Calculated properties

DFT (r2SCAN) gives HfTaFeCoAs$_{2}$ (100) in Pmn2$_{1}$ (no spin) a γ$_{surf}$ of 2.24 J m⁻².

hybrid DFT (HSE06) predicts that K2PdSi5S12 in P4/mbm has a calculated direct gap E$_{g}$^dir of 3.15 eV.

DFT (r2SCAN) predicts that ordered YbZr$_{0.75}$Ti$_{0.25}$O$_{3}$ in P$\bar{1}$ has a compression modulus of 174 GPa.

r²SCAN+rVV10 gives Rh8CdZn7Sb8 in R-3m a crystal density of 8.88 g cm⁻³, an energy above the convex hull of competing phases of 72 meV atom⁻¹, a cohesive energy of 3.81 eV per atom and a density of states at the Fermi level of 0.38 per eV per atom.

DFT (r2SCAN) gives a neutral Ag vacancy in Ag2MgSn3Se4S4 in C2/m (Ag-rich) an E$_{form}$ of 1.21 eV.

DFT (r2SCAN) gives In$_{6}$RuSi$_{2}$O$_{8}$ in Fm$\bar{3}$m a formation enthalpy of -1.71 eV per atom.

DFT (r2SCAN) predicts that interstitial He in Lu6PdGe2Si8 in Pmm2 has a binding energy of a single interstitial He atom of -1.48 eV, a relaxation volume Ω$_{rel}$ of an interstitial helium atom of 5.6 Å3 and a change in total magnetization of the cell upon insertion of one He atom of 0.00 μB.

hybrid DFT (HSE06) gives RbKSn$_{2}$O$_{3}$ in R$\bar{3}$m a calculated band-gap energy of 1.83 eV.

DFT (r2SCAN) predicts that Fe$_{2}$Sb in R$\bar{3}$m (remark: the magnetic order is undecided) has a largest atomic magnetic moment of 2.78 μB, a volume magnetization μ$_{0M}$ of 1.31 T, a magnitude of the spin polarization at the Fermi level of 14 % and a min(E$_{non}$-FM) − E$_{FM}$ of 2.9 meV per magnetic atom.

DFT (r2SCAN) predicts that the (001) surface of Cs3GdSc2O6 in C2/m has a γ$_{surf}$ of 0.12 J m⁻².

DFT (r2SCAN) predicts that IrIn31Sb32 in Cm has a net magnetization of 0.00 μ_B/atom.

DFT (r2SCAN) gives W$_{2}$Si in P4/nmm a compression modulus of 280 GPa.

DFT (r2SCAN) gives KCr$_{3}$Ir$_{2}$S$_{8}$ (20$\bar{1}$) in C2/m a non-dissociative H$_{2}$ adsorption energy with the r2SCAN functional of -0.17 eV.

DFT (r2SCAN) gives HfW8Al in C2/m a net magnetization of 0.00 μ_B/atom.

DFT-PBEsol gives Co2TlAs2 in I4/mmm a crystal density of 8.57 g cm⁻³, an energy above the convex hull of competing phases of 128 meV atom⁻¹ and a density of states at the Fermi level of 0.51 per eV per atom.

DFT (r2SCAN) gives AgZnSiO2(BO3) in I-4 a crystal density of 3.59 g cm⁻³, an energy above the convex hull of competing phases of 105 meV atom⁻¹ and a cohesive energy of 5.30 eV per atom.

r²SCAN+rVV10 predicts that the (212) surface of Ta3Ir4Al2Sb3 in P-42m has a γ$_{surf}$ of 2.14 J m⁻².

r²SCAN+rVV10 gives HgZn15Ga2Al2S16Cl12 in P-4 a mean atomic volume of 21.7 Å³ per atom.

DFT (r2SCAN) predicts that Ra$_{4}$TiO$_{6}$ in Cmcm has a calculated band-gap energy of 2.45 eV.

DFT (r2SCAN) predicts that Ti$_{10}$Hg$_{7}$N$_{6}$ in P$\bar{6}$m2 has a mean atomic volume of 14.7 Å³ per atom.

DFT (r2SCAN) gives the (105) surface of Ti2Os in I4/mmm a γ$_{surf}$ of 2.46 J m⁻².

DFT (r2SCAN) predicts that Lu$_{2}$HfO$_{4}$S in R$\bar{3}$m has a self-trapping energy for holes of 0.25 eV and a position of the hole polaron level relative to the valence band edge of 1.86 eV.

hybrid DFT (HSE06) gives La$_{3}$O$_{3}$(O$_{2}$)$_{2}$ in C2/m a calculated direct gap E$_{g}$^dir of 2.61 eV.

r²SCAN+rVV10 predicts that the (113) surface of AgI in P4/nmm (remark: perhaps lowered by a distortion) has a γ$_{surf}$ of 0.26 J m⁻².